TaMoSe<sub>4</sub> [P-6m2, #187], neutral Se on the Mo site (Se<sub>Mo</sub>), pure-element reservoirs, 24-atom supercell / PBE+D3(BJ) / ΔE<sub>f</sub>: 4.48 eV
GaBP2 [P3m1], neutral B-on-Ga antisite, 36-atom cell, from the pure elements / PET-OMat-S (machine-learned potential) / ΔE<sub>f</sub>: -0.32 eV
MgSnAs<sub>2</sub> [R3m, #160], neutral missing Mg atom (V<sub>Mg</sub>), pure-element reservoirs, 28-atom supercell / PBE / ΔE<sub>f</sub>: 2.87 eV
In<sub>2</sub>GaSe<sub>4</sub>, neutral missing In atom (V<sub>In</sub>) (4-fold site) in a sheet, pure-element reservoirs, 28-atom supercell / PBEsol / ΔE<sub>f</sub>: -0.44 eV
GaAlPN [Pmm2], neutral Ga-on-P antisite, 32-atom cell, from the pure elements / r2SCAN (remark: doubtful: it includes the strain energy of another functional's geometry) / ΔE<sub>f</sub>: 2.96 eV
SnSiGe<sub>2</sub> [R3m, #160], neutral missing Sn atom (V<sub>Sn</sub>), pure-element reservoirs, 28-atom supercell / LAK (remark: doubtful: it includes the strain energy of another functional's geometry) / ΔE<sub>f</sub>: 1.85 eV
CoNi<sub>3</sub>Si<sub>8</sub> [Cmmm, #65], neutral missing Si atom (V<sub>Si</sub>) (next to 2 Co, 2 Ni and 6 Si), pure-element reservoirs, 24-atom supercell / WC (remark: doubtful: it includes the strain energy of another functional's geometry) / ΔE<sub>f</sub>: 1.86 eV
TiWAl<sub>6</sub> [Cmmm, #65], neutral missing Al atom (V<sub>Al</sub>) (site 3 of 3), pure-element reservoirs, 32-atom supercell / optB88-vdW (remark: doubtful: it includes the strain energy of another functional's geometry) / ΔE<sub>f</sub>: 1.33 eV